DFT results

formula & system & theory & remark & result \\
\hline
amorphous Al2O3 with 7.2 F per nm² & reaction F* + MoOCl4 → Cl* + MoOFCl3, 1.11 nm² cell & r²SCAN+rVV10 & one patch of a glass that a learned potential made; the slab has a lower form & Bader atomic charge of the Al atom taking part in the reaction, at the transition state 2.59 e; Bader atomic charge of the F atom taking part in the reaction, at the transition state -0.81 e; Bader atomic charge of the Mo atom taking part in the reaction, at the transition state 2.48 e; Bader atomic charge of the Cl atom taking part in the reaction, at the transition state -0.80 e \\
SiO$_{2}$(101) surface (α-cristobalite) bearing 4.9 OH/nm² as single silanols & reaction O-AlMe2* + H2O + H2O → O-AlMe(OH)* + CH4 + H2O (co-reactant's ligand exchange; following O-H* + AlMe3 → O-AlMe2* + CH4; the grafted Al is bonded to one O and one OH of the surface), in-plane supercell area 1.63 nm² & r²SCAN+rVV10 & - & Bader atomic charge Q(Al) of the reacting atom in the transition-state structure 2.49 e; Bader atomic charge Q(C) of the reacting atom in the transition-state structure -0.72 e \\